Computed values

NaMgAs [R-3m] / DFT (LDA) / calculated band-gap energy 0.93 eV